At the DFT (r2SCAN) level, Mg2CrPt3 (P4/mmm, tetragonal) shows a net magnetic moment μ of 0.00 Bohr magnetons per atom.
At the DFT (r2SCAN) level, Y2Co3Al (R32) shows a net magnetic moment μ of 0.61 Bohr magnetons per atom.
According to hybrid DFT (HSE06), ordered K0.2Na0.8Cl (I4/mmm, tetragonal) has a theoretical Eg^dir of 6.41 eV.
According to DFT (r2SCAN), Cs2TcCl6 (Fm-3m, cubic) has a formation energy from the elements of -1.73 eV atom⁻¹.
At the DFT (r2SCAN) level, TcAl2 (I4/mmm, tetragonal) shows a volume of 14.3 Å³ per atom.
At the DFT (PBE) level, Sr2MgReO6 (C2/m) shows a formation energy from the elements of -2.47 eV atom⁻¹.
According to hybrid DFT (HSE06), Cu2ScInS4 (I-42m) has a theoretical Eg^dir of 2.19 eV.
In the lab, P (white (cubic), I-43m) shows a density of 1.82 g/cm³. According to optB86b-vdW, P (R-3m) has a density of 3.21 g/cm3, an energy relative to competing phases of 99 meV atom⁻¹ and a Fermi-level density of states of 0.37 per eV per atom.